Simulation summary

At the one-shot HSE06 on r²SCAN+rVV10 orbitals and geometries level, a slab model of the antipolar orthorhombic Pbca HfO2 (100) surface (free-standing, 6 cation layers) (indexed on a 10.0 × 5.2 × 5.0 Å cell, with 1 HF taken up on each face per 26 Å² cell) (remark: not checked against measurements; sensitive to the arrangement of H; the k-mesh can miss a band edge) shows an ionisation energy (mean of both faces) of 8.94 eV, an electron affinity (mean of both faces) of 2.88 eV and a calculated band gap (counting any surface states) of 6.06 eV. According to r²SCAN+rVV10, a slab model of the orthorhombic Pca21 ZrO2 (001) surface (free-standing, 2 cation layers) (polar axis c, with 1 × (F⁻ added on the positive face and O replaced by F on the negative face) per 27 Å² cell, faces named by its polarization as cut) (remark: not checked against measurements; the film left that phase as it relaxed, and what it became depends on the search; the k-mesh can miss a band edge) has an ionisation energy (polarization's positive face) of 8.76 eV, an ionisation energy (polarization's negative face) of 7.90 eV, an electron affinity (polarization's positive face) of 4.56 eV, an electron affinity (polarization's negative face) of 3.70 eV and a calculated band gap (counting any surface states) of 4.20 eV.